crystal  symmetry  theory  bulk modulus [GPa]
CoGe  P-62m  GGA-PBEsol  179